DFT results

ordered IrIn1.25Ga0.75 [P-43m, No. 215]; AM05 (remark: doubtful: it includes the strain energy of another functional's geometry); E_form: -0.2 eV/atom
SnHgSeTe [R3m]; PET-OMAD-S (machine-learned potential) (remark: doubtful: it includes the strain energy of another functional's geometry); E_form: -0.2 eV/atom
SnGe3Si2N8 [Pm, No. 6]; SevenNet-0 (machine-learned potential); modulus of rigidity (Hill average): 65.09 GPa; Hill Young's modulus EH: 170.1 GPa; Hill-averaged Poisson ratio: 0.307; empirical Vickers hardness estimate: 9.828 GPa; vL (polycrystal): 7.024 km/s; transverse elastic wave velocity in the polycrystal: 3.707 km/s
NiAg3 [Pm-3m]; LAK; avg. Fermi velocity vF: 5.279 10⁵ m/s
GaSc3YN5 [R3m, No. 160]; WC; calculated direct band gap: 1.164 eV
WNi [P4/mmm, No. 123]; PBEsol; density: 15.55 g/cm^3; average nearest-neighbour interatomic distance: 2.632 Å; unit-cell parameter a: 2.643 Å; c lattice constant: 3.707 Å; ⟨dNN⟩ (W site, 12-fold coordination): 2.636 Å
rock-salt LiCl [Fm-3m], at 6 GPa; GLLB-SC; me*: 0.45 m_e
HfN [P63/mmc, No. 194], -3% biaxial strain in the (0001) plane, other dimensions held; PBE (remark: doubtful); avg. Fermi velocity vF: 5.279 10⁵ m/s